Calculations on a free-standing (112) slab of tetragonal (P42/nmc) HfO₂ with 8 cation layers (indexed on a 3.6 × 3.6 × 5.2 Å cell, with 4 H2O taken up on each face per 36 Å² cell) with one-shot HSE06 on r²SCAN+rVV10 orbitals and geometries (remark: this method missed its lab check; it may have no barrier to the lower form; some molecules are loosely bound and turn easily; sensitive to the arrangement of H; only metastable; the k-mesh can miss a band edge) yield an ionisation energy (from the bulk band edge, mean of both faces) of 7.01 eV.

Calculations on a freestanding (111)-oriented ZrO₂ thin film 5 cation layers thick, cut from the ferroelectric orthorhombic Pca2_1 phase (polar axis c, with 1 × (O replaced by N on the positive face and O replaced by F on the negative face) per 46 Å² cell) with r²SCAN+rVV10 (remark: the same calculation in HSE06 missed its lab check; the k-mesh can miss a band edge) yield an ionisation energy (from the bulk band edge, polarization's positive face) of 6.85 eV and an ionisation energy (from the bulk band edge, polarization's negative face) of 7.16 eV.

With one-shot HSE06 on r²SCAN+rVV10 orbitals and geometries, we obtain for a slab model of the orthorhombic Pbcn Hf₀.₅Zr₀.₅O₂ (110) surface (free-standing, 6 cation layers) (indexed on a 5.0 × 5.7 × 5.2 Å cell, Hf and Zr in alternate planes, bare) (remark: not checked against measurements; the k-mesh can miss a band edge) an ionisation energy (mean of both faces) of 7.39 eV, an electron affinity (mean of both faces) of 1.62 eV and a calculated band gap (counting any surface states) of 5.78 eV.